Computed values

[hybrid DFT (HSE06)] orthorhombic KRbNiO₂ in Cmcm (remark: doubtful: it includes the strain energy of another functional's geometry): ΔE_mix vs. I4/mmm Rb₂NiO₂ and I4/mmm K₂NiO₂ = 6.747 meV atom⁻¹